{"compound": "Rb2SBr4", "space_group": "I4/mmm", "method": "HSE06", "remark": "doubtful: two programs disagree under PBEsol", "hole mass (harmonic mean over directions) [m_e]": 6.920}
{"compound": "Sc3Cu2Si4", "space_group": "C2/m", "method": "optB86b-vdW", "density of states within about 0.2 eV of the Fermi level [states/eV per atom]": 0.314}